MACE-MPA-0 (machine-learned potential) gives MnFeCoNi5 (Pmm2) (+1% biaxial strain in the (001) plane) an E(ε) − E(0) of 1.662 meV atom⁻¹ and an avg. in-plane stress (+ = tension) of 2.296 GPa. rigid-ion Morse (force field) gives monoclinic GeSnO₄ (P2₁/c, No. 14) (+1.6% (001) biaxial strain, out-of-plane dimension fixed) an E(ε) − E(0) of 9.199 meV atom⁻¹ and an avg. in-plane stress (+ = tension) of 8.297 GPa. GGA-PBE gives Pb4Sn3S5Se2 (R3m) (-3% biaxial strain in the (0001) plane) an E(ε) − E(0) of 12.35 meV atom⁻¹ and an avg. in-plane stress (+ = tension) of -2.421 GPa. SevenNet-l3i5 (machine-learned potential) predicts that trigonal Si₂GeSn (P3m1, No. 156) (ε_biax = +2.4% in the (11-20) plane) has an E(ε) − E(0) of 9.259 meV atom⁻¹ and an avg. in-plane stress (+ = tension) of 2.420 GPa.